1. hexagonal Li5Se [#189], constrained to the Ag5Se lattice: DFT-PBEsol density of states within about 0.2 eV of the Fermi level 0.327 states/eV per atom, Drude plasma energy (mean over directions) 3.019 eV, Drude plasma energy (in the basal plane) 2.779 eV, Drude plasma energy (along c) 3.450 eV, resistivity times mean free path, ρλ (mean over directions) 25.20 10⁻¹⁶ Ω m², resistivity times mean free path, ρλ (in the basal plane) 29.25 10⁻¹⁶ Ω m²
2. cubic CuInIrZr [#216]: TM density of states within about 0.2 eV of the Fermi level 0.712 states/eV per atom, mean Fermi velocity 3.683 10⁵ m/s